Task: estimate the r²SCAN result for substitutional Hf on an Al site near the amorphous HfO₂/amorphous Al₂O₃ interface (site in the amorphous Al₂O₃ film, 2.1 Å off interface 1, CN = 5 (O)) (remark: one site in one model; shallow levels aren't counted).
Answer: stable charge across the gap of amorphous HfO2 1 e